1. TaNb2CN2 (Immm), (010) surface, 8.8 Å film: DFT-r2SCAN (remark: doubtful: it includes the strain energy of another functional's geometry) γ_surf 1.2 J/m^2
2. alpha-NiS (10-10) surface (P63/mmc), 9.0 Å thick film: DFT (LDA) γ_surf 0.9 J/m^2
3. rhombohedral WSSe (R3m), two-dimensional structure, number of layers: 1: DFT-PBE hole conductivity effective mass (directional harmonic mean) 0.475 mₑ
4. hexagonal MnBi (P63/mmc): WC DOS within ~0.2 eV of EF 0.469 states/eV per atom, spin polarization near the Fermi level -0.61 %, largest local spin magnetic moment μ_spin 3.544 Bohr magnetons; vs measured: ordered moment = 4 μB (low-temperature phase, NiAs type, for Mn, 10 K, neutron diffraction)